Calculated properties

MgBe8C3N2 [P-3m1, no. 164] by r2SCAN+rVV10 -> average volume per atom 7.0 A^3/atom
ZrFeBi [F-43m] by DFT (r2SCAN) -> bulk modulus 94 GPa
TiCrSn4 [F222, no. 22], (013)-oriented surface by DFT (r2SCAN) -> E_surf 0.83 J/m2
TiCo5Bi [P63mc, no. 186] by DFT (r2SCAN) -> theoretical density 9.51 g/cm3, E_hull (compound itself excluded from the hull) 297 meV atom⁻¹, cohesion energy 4.19 eV/atom, total DOS at the Fermi energy 0.59 per eV per atom
Li2MgAs2 [C2/m, no. 12] by r2SCAN+rVV10 -> bulk modulus 51 GPa
RuTeS [P21, no. 4] by r2SCAN+rVV10 -> E_f -0.51 eV/atom
Mg3MnScN4 [P21/m, no. 11] by DFT (r2SCAN) -> average volume per atom 11.9 A^3/atom
BiIr2O7 [P2/c] by r2SCAN+rVV10 -> E_f -0.92 eV/atom
YScTe3 [P2/c, no. 13] by r2SCAN+rVV10 -> theoretical smallest direct band-gap energy E_g,dir 0.54 eV
GeWO5 [P4/n, no. 85] by r2SCAN+rVV10 -> E_f -2.09 eV/atom
NaInTe2 [I-42d, no. 122] by hybrid DFT (HSE06) -> theoretical E_g 2.12 eV
CoCu2GeAs3 [P-1, no. 2] by r2SCAN+rVV10 -> average volume per atom 15.7 A^3/atom
Nb3AlC [Cmcm] by DFT (r2SCAN) -> bulk modulus 199 GPa
Be2CON2 [Pmc21, no. 26] by DFT (r2SCAN) -> shear modulus μ 114 GPa, Young's modulus (Y) 291 GPa
Mn2Ir2Al [I4/mmm, no. 139], double counting: fixed, kelvin: 600 by r2SCAN+DMFT at 600 K with a fixed double counting -> relative DMFT spectral weight of the magnetic ions at the poorer gap edge (taken as 0 for no gap or a gap set by a wide band) 0.00 %
LaAl3 [P-62m, no. 189] by DFT (r2SCAN) -> theoretical density 3.96 g/cm3, cohesion energy 4.13 eV/atom, total DOS at the Fermi energy 0.307 per eV per atom; vs expt.: LaAl3 (P63/mmc): density = 4.12 g/cm³ (X-ray density)
NiSnO3 [R3c, no. 161] by r2SCAN+U -> E_f -1.65 eV/atom
Nb2VO6 [Pbcn] by r2SCAN+U -> average volume per atom 11.5 A^3/atom
Ba3Nb16O23 [Cmmm, no. 65] by DFT (r2SCAN) -> theoretical density 6.90 g/cm3, E_hull (compound itself excluded from the hull) -6 meV atom⁻¹, cohesion energy 6.78 eV/atom, total DOS at the Fermi energy 0.17 per eV per atom
Mn4Cu [I4/mmm], (105) surface by DFT (r2SCAN) -> workfunction 4.32 eV
CuOsO3 [R-3c, no. 167], (11-20)-oriented surface by DFT (r2SCAN) -> E_surf 1.04 J/m2
Mn5BeB2 [I4/mcm, no. 140], (211)-oriented surface by DFT (r2SCAN) -> E_surf 2.56 J/m2
TiTaFe2 [Fm-3m] by DFT (r2SCAN) -> bulk modulus 172 GPa
NbCoB [P-62m, no. 189], compare: mixture by DFT (PBEsol) -> E_g (PBEsol) 0.00 eV
Fe3As [P63/mmc, no. 194] by DFT (PBEsol) -> magnetic moment per atom 1.48 μB/atom
BiHg3SeS3Br [P63mc] by r2SCAN+rVV10 -> magnetic moment per atom 0.00 μB/atom
WMo2N [C2221] by DFT (r2SCAN) -> magnetic moment per atom 0.00 μB/atom
V16Fe32Al15Si [Im-3m, no. 229], double counting: fixed, bands: r2scan, kelvin: 600 by r2SCAN+DMFT at 600 K with a fixed double counting -> relative DMFT spectral weight of the magnetic ions at the poorer gap edge (taken as 0 for no gap or a gap set by a wide band) 0.00 %
Ca5P3 [C2/m, no. 12] by r2SCANh -> average volume per atom 25.1 A^3/atom
BiVO4 [P21/m, no. 11] by DFT (r2SCAN) -> E_f -2.06 eV/atom
D019 Fe3Sn by DFT (r2SCAN) -> theoretical density 8.39 g/cm3, E_hull (compound itself excluded from the hull) 64 meV atom⁻¹, cohesion energy 4.25 eV/atom, total DOS at the Fermi energy 0.56 per eV per atom
ZrOTe [P4/nmm] by diffusion Monte Carlo on cohesion (with LDA's fixed nodes) -> diffusion Monte Carlo cohesive energy 6.15 eV/atom